1. Ge (#227), ordered alloy with O substituting for 1 of 16 Ge atoms, neutral Ge15O cell of symmetry Imm2, in shear on (111) along [11-2], other stresses relaxed: r2SCAN (remark: the cell distorts with no load, and only one orientation of that was followed) d(Ge–Ge) (most elongated Ge–Ge bond, shear strain γ = 17.5%) 2.696 Å, d(Ge–Ge) (most elongated Ge–Ge bond, shear strain γ = 21%) 2.717 Å, d(Ge–Ge) (most elongated Ge–Ge bond, shear strain γ = 24.5%) 2.739 Å, d(Ge–Ge) (most elongated Ge–Ge bond, shear strain γ = 28%) 2.755 Å, d(Ge–Ge) (most elongated Ge–Ge bond, shear strain γ = 31.5%) 2.759 Å